Within PBE, the (110) face of sodium bismuthide (Na3Bi) in Fm-3m, No. 225 (film 13.4 angstroms in thickness) (remark: doubtful: it includes the strain energy of another functional's geometry) is found to have an E_surf of 0.39 J/m².
Within PBE, a (110)-oriented TiHfCN surface in P4/mmm, No. 123 (film 11.1 angstroms in thickness) is found to have an E_surf of 1.45 J/m².
Within PBEsol, KRb3F2Cl2 in Pm is found to have an electron effective mass of 0.50 m_0.
Na2CdPb in F-43m was studied in PBE+D3(BJ), where its average DOS within approximately ±0.4 eV of the Fermi level equals 0.204 states/eV per atom.
Mn3Co2Ni7 in P2/m, No. 10 was studied in PBEsol, where its magnetic moment equals 1.11 μ_B/atom.
RuNi3 in Pmmn, No. 59 was studied in PBEsol, where its length of lattice vector a equals 4.103 Å, its b-axis length equals 5.013 Å, its unit-cell edge length c equals 4.323 Å, its D_calc equals 10.35 g/cm³, its average nearest-neighbour interatomic distance equals 2.487 Å and its min. internuclear distance equals 2.484 Å.
CoCu3 in Pm-3m, No. 221 was studied in MACE-MPA-0 (machine-learned potential), where its incompressibility equals 141 GPa.
Va_Al^× (next to 3 As and 1 P) in ordered AlP0.5As0.5 in P3m1, No. 156 (supercell size: 36 atoms, reference: pure elements) was studied in PBE, where its E_form equals 4.02 eV.
A sheet of In2SeS (under -1.2% of biaxial strain in its plane) was studied in PBEsol, where its calculated width of the largest electronic gap close to EF equals 1.887 eV and its calculated energy gap between occupied and unoccupied states equals 1.887 eV.
Va_Nb^× in niobium iron antimonide (NbFeSb) in F-43m, No. 216 (24 atoms per supercell) was studied in PBE (remark: doubtful: the moment doesn't fit the electron count, so bands are partly filled on this k-mesh), where its cell spin magnetic moment equals 1.123 Bohr magnetons and its highest spin moment of any atom equals 0.381 Bohr magnetons.
ordered MgSn0.25Ge0.25Si0.5N2 in P1, No. 1 was studied in r²SCAN, where its static dielectric constant equals 8.9.
Cl_Se (site 1 of 3) in Hf2TiS3Se3 in P3m1, No. 156 (substitution level 1/12) was studied in PET-OMat-S+D3(BJ) (machine-learned potential), where its energy of substitution equals -1.09 eV.
Within PBEsol, ordered Ta0.5Nb0.5N in P-3m1, No. 164 is found to have an average DOS within approximately ±0.4 eV of the Fermi level of 0.188 states/eV per atom.
a (001)-oriented bcc iron surface in Im-3m, No. 229 (film 17.0 angstroms in thickness) was studied in PBEsol, where its average DOS within approximately ±0.2 eV of the Fermi level equals 1.127 states/eV per atom, its spin polarization around the Fermi energy equals 7.16 % and its highest spin moment of any atom equals 2.839 Bohr magnetons.
The (0001) surface of beta-Si3N4 in P63/m (4.4 Å film) was studied in HSE06@PBE, where its calculated VBM–CBM gap equals 2.55 eV. In the lab, bulk Si3N4 (amorphous) shows a band gap of 5.0 eV (stoichiometric).
Cu_i^× in ordered Sn0.2Si0.8C in R3m, No. 160 (30 atoms per supercell) was studied in PBE, where its displacement d_max of the most displaced host atom equals 0.135 Å.
Within HSE06, ScYN2 in C2, No. 5 is found to have a calculated VBM–CBM gap of 1.03 eV.
Within PBEsol, a (110)-oriented β-gallium nitride surface (film 11.1 angstroms in thickness) is found to have a calculated direct band gap of 1.590 eV. As measured, bulk GaN (zincblende, F-43m) has a band gap of 3.27 eV (direct).
Within r²SCAN, a neutral Mo interstitial in W2MoReS8 in Pmm2 (24-atom cell, from the pure elements) (remark: doubtful: it includes the strain energy of another functional's geometry) is found to have an E_form of 2.16 eV.
Within PET-OMat-S (machine-learned potential), Ga_Sn (site 1 of 2) in ordered Sn0.75Ge0.25O2 in Cmmm, No. 65 (substitution level 1/6) is found to have an energy of substitution of 1.37 eV.
Within r²SCAN, Ta4BC in I422, No. 97 is found to have a D_calc of 15.63 g/cm³, an average nearest-neighbour interatomic distance of 2.441 Å, a mean bond length at the B site for 10-fold coordination of 2.446 Å and a mean bond length at the C site for 10-fold coordination of 2.446 Å.
Va_Co^× in CoNiSi4 in P4/mmm, No. 123 (supercell size: 24 atoms, reference: pure elements) was studied in PBE, where its E_form equals 3.09 eV.
a (10-10)-oriented CdMn3Te4 surface in P-3m1, No. 164 (film 11.0 angstroms in thickness) was studied in RPBE (remark: not the ground state), where its electron work function equals 4.59 eV.
CuPt-ordered In0.5Al0.5P in R3m, No. 160 was studied in PBE, where its length of lattice vector a equals 4.047 Å, its unit-cell edge length c equals 19.87 Å, its D_calc equals 3.603 g/cm³, its average nearest-neighbour interatomic distance equals 2.427 Å and its min. internuclear distance equals 2.369 Å.